Calculated properties

* Cu(100), with half a layer of Cl in fourfold hollows (c(2×2)), recoil ejection of Cu from the surface, kick along the outward normal to the Cu atom, which has 8 Cu-Cu and 2 Cu-Cl bonds to the surface and lies 1.66 Å below the highest atom, 1.01 nm² cell at 0 K, one trajectory after a recoil of 6.634 eV, the departing fragment being the kicked atoms with any ligands that hung on them, less any that have broken away: r2SCAN molecular dynamics local magnetic moment of the ejected fragment (atomic spheres) at 13.2 fs 0.00 μ_B, local magnetic moment of the ejected fragment (atomic spheres) at 24.2 fs 0.00 μ_B, local magnetic moment of the ejected fragment (atomic spheres) at 38.9 fs 0.00 μ_B, local magnetic moment of the ejected fragment (atomic spheres) at 51.82 fs 0.00 μ_B, local magnetic moment of the ejected fragment (atomic spheres) at 68.02 fs 0.00 μ_B, local magnetic moment of the ejected fragment (atomic spheres) at 85.64 fs 0.00 μ_B